When a Ga dangling bond (backed by three N) with Si in place of the Ga near the interface of Si3N4 on the polar faces of GaN (0.6 Å into the GaN from interface 1, the Ga face, (0001), of GaN against Si3N4) is calculated with HSE06 (remark: one site in one model), the minimum bond length at the Si atom (Si–N bond), charge state +2 is 1.706 angstrom and the IAO atomic charge of Si for the defect in charge state +2 is 1.46 e.